Calculated properties

GeSiC2 (P-4m2), at 4 GPa by r²SCAN → cell parameter a 3.137 Å, c 4.429 Å, crystallographic density Dx 4.751 g/cm^3, avg. NN distance rNN 1.903 Å, shortest Si–neighbor distance in the first coordination shell 1.885 Å, distance from silicon to the furthest atom in its first coordination sphere 1.885 Å
SrGeS2 (R-3m) by PET-OMat-S (machine-learned potential) → bulk modulus B 55 GPa
GaAlBaPo4 (I222) by r2SCAN+rVV10 → atomic volume 37.3 Å^3/atom
PtSnHfS6 (P3m1) by HSE06 → calculated Eg 1.53 eV
Ga5Sb3N6As2 (P3m1), on the lattice of Ga5Al3N6As2 by HSE06 → calculated Eg 0.00 eV
ZnMgLi2As2 (P-4m2) by HSE06 → lowest Γ-point phonon frequency excluding acoustic modes (imaginary reported as negative) 105.5 cm-1
Sc6O (P-31m), -1.5% uniaxial strain along [0001] by SevenNet-l3i5 (machine-learned potential) → strain energy Es 1.627 meV per atom, uniaxial stress σ (positive in tension) -1.714 GPa
ZnAuSrBa (R3m) by HSE12+SOC → average DOS within approximately ±0.2 eV of the Fermi level 0.689 states/eV per atom, average vF 4.699 10⁵ m/s
TlCaSbBr2Cl4 (C2), +3% uniaxial strain parallel to [001] by MACE-MPA-0 (machine-learned potential) → atomic volume 37.2 Å^3/atom
Ga2In4As3PSb2 (P1) by r²SCAN → atomic volume 28.0 Å^3/atom
SnCd4Se2Te3 (R3m), lattice parameters set to Pb4SnSe2Te3 values by GGA-PBEsol → lowest Γ-point phonon frequency excluding acoustic modes (imaginary reported as negative) -30.41 cm-1
WCd2MgO6 (R3), [0001]–[11-20] shear strain: +4.5% by evGW0@r2SCAN → calculated Eg 4.05 eV
Cu2TiPt (Cmmm) by r²SCAN → formation energy per atom -0.22 eV/atom
NiRh2MgC (P4/mmm), -1.6% equibiaxial strain in (110) by r²SCAN → average DOS within approximately ±0.2 eV of the Fermi level 0.234 states/eV per atom, strain energy Es 7.147 meV per atom, average in-plane normal stress (+ tensile, − compressive) -5.922 GPa
Po3TeSe8 (C2) by HSE06+D3(BJ) → atomic volume 27.0 Å^3/atom
Zn2CuMgSe4 (I-42m), lattice parameters set to MgAgZn2Se4 values by PET-OMAD-S (machine-learned potential) (remark: without LO-TO splitting) → highest Γ-point phonon frequency 246 cm-1